Simulation summary

According to DFT-PBE, the monoclinic In2GaAlSb4(010) surface (No. 8) (4.5 Å thick) has a surface energy γ of 0.33 J/m^2.

At the DFT (LDA) level, the wurtzite AlN(10-10) surface (8.1 Å thick) (remark: doubtful: it includes the strain energy of another functional's geometry) shows a surface energy γ of 2.59 J/m^2.

According to MACE-MPA-0 (machine-learned potential), the trigonal CuGaOS(11-20) surface (No. 156) (6.9 Å thick) has a surface energy γ of -0.07 J/m^2.

At the RPBE level, the orthorhombic FeNiB2(100) surface (No. 31) (4.6 Å thick) (remark: doubtful: it includes the strain energy of another functional's geometry) shows a surface energy γ of 2.84 J/m^2.

At the DFT-PBEsol level, the monoclinic NiCu5(100) surface (No. 12) (12.2 Å thick) shows a surface energy γ of 1.69 J/m^2.

At the RPBE level, the trigonal GaAlN2(11-20) surface (No. 156) (9.5 Å thick) (remark: doubtful: it includes the strain energy of another functional's geometry) shows a surface energy γ of 1.80 J/m^2.

At the DFT (r2SCAN) level, the C16 Zr2Ni(101) surface (10.2 Å thick) (remark: doubtful: it includes the strain energy of another functional's geometry) shows a surface energy γ of 1.86 J/m^2.

According to DFT-PBE, the rhombohedral ZnGeN2(11-20) surface (No. 160) (4.8 Å thick) has a surface energy γ of 1.26 J/m^2.

At the PW91 level, the rock-salt ZrN(001) surface (9.1 Å thick) (remark: doubtful: it includes the strain energy of another functional's geometry) shows a surface energy γ of 1.41 J/m^2.

At the revPBE level, the (001) surface plane of high-temperature clinoenstatite (MgSiO3) (7.4 Å thick) (remark: doubtful: it includes the strain energy of another functional's geometry) shows a surface energy γ of 1.29 J/m^2.

According to DFT-PBEsol, the (010) surface of MoMn (Cmmm) (16.9 Å film) (remark: doubtful) has a surface energy γ of 2.93 J/m^2.

According to DFT-PBE, the (110) surface of zinc-blende ZnS (F-43m) (7.7 Å film) has a surface energy γ of 0.41 J/m^2.

According to PET-MAD-S 1.6+D3(BJ) (machine-learned potential), the rhombohedral In5P3As2(11-20) surface (No. 160) (6.3 Å thick) has a surface energy γ of 0.83 J/m^2.

According to r2SCAN+rVV10, the (010) surface of C54 TiGe2 (Fddd) (4.3 Å film) (remark: doubtful: it includes the strain energy of another functional's geometry) has a surface energy γ of 1.65 J/m^2.

According to WC, the orthorhombic BiSbSe3(100) surface (No. 62) (5.8 Å thick) (remark: doubtful: it includes the strain energy of another functional's geometry) has a surface energy γ of 0.17 J/m^2.

At the DFT-PBEsol level, the trigonal Cs4RhCuC4(11-20) surface (No. 164) (8.4 Å thick) shows a surface energy γ of 0.30 J/m^2.

According to DFT-PBE, the orthorhombic ZrTiSi2(110) surface (No. 31) (9.7 Å thick) (remark: doubtful: it includes the strain energy of another functional's geometry) has a surface energy γ of 1.83 J/m^2.

At the PET-OMat-S (machine-learned potential) level, the rhombohedral Al5PAs4(11-20) surface (No. 160) (4.0 Å thick) shows a surface energy γ of 0.59 J/m^2.

According to DFT (LDA), the orthorhombic Hf2ZrC3(001) surface (No. 71) (19.5 Å thick) has a surface energy γ of 4.10 J/m^2.

At the DFT (r2SCAN) level, the (010) surface of Si2N2O (Cmc21) (5.5 Å film) shows a surface energy γ of 2.27 J/m^2.

According to DFT-PBEsol, the trigonal GaAl2As3(11-20) surface (No. 156) (10.1 Å thick) has a surface energy γ of 0.77 J/m^2.

At the DFT-PBE level, the cubic Li2IrGa(110) surface (No. 216) (6.3 Å thick) (remark: doubtful: it includes the strain energy of another functional's geometry) shows a surface energy γ of 1.06 J/m^2.

According to SevenNet-l3i5 (machine-learned potential), the orthorhombic CoNiB(010) surface (No. 46) (4.9 Å thick) has a surface energy γ of 3.08 J/m^2.

According to PET-OMat-S (machine-learned potential), the rhombohedral Zn5S3Se2(11-20) surface (No. 160) (3.9 Å thick) has a surface energy γ of 0.25 J/m^2.

According to PET-OMat-S (machine-learned potential), the (11-20) surface of CuCrSe2 (R3m) (3.7 Å film) has a surface energy γ of 0.34 J/m^2.

According to revPBE, the rhombohedral Sn2SeTe(11-20) surface (No. 166) (4.3 Å thick) (remark: doubtful: it includes the strain energy of another functional's geometry) has a surface energy γ of 0.06 J/m^2.

According to PW91, the (11-20) surface of PtSeTe (P3m1) (3.9 Å film) (remark: doubtful: it includes the strain energy of another functional's geometry) has a surface energy γ of 0.69 J/m^2.

According to DFT-PBEsol, the B20 NiSi(001) surface (4.5 Å thick) has a surface energy γ of 1.19 J/m^2.

According to DFT-PBE, the monoclinic SnSiO4(100) surface (No. 4) (9.3 Å thick) has a surface energy γ of 0.35 J/m^2.

According to DFT (LDA), the rhombohedral CdGeN2(11-20) surface (No. 160) (5.0 Å thick) (remark: doubtful: it includes the strain energy of another functional's geometry) has a surface energy γ of 1.13 J/m^2.

According to PET-OMat-S (machine-learned potential), the monoclinic RuNiGe2(100) surface (No. 4) (9.4 Å thick) has a surface energy γ of 1.34 J/m^2.

According to PET-OMAD-S (machine-learned potential), the rock-salt HfN(001) surface (No. 225) (11.3 Å thick) has a surface energy γ of 1.45 J/m^2.